Formula; Space group; Method; Conduction-band effective mass [m_0]
tetragonal LaTaO₄ (lanthanum tantalate); P4̄m2, tetragonal; PBEsol; 0.81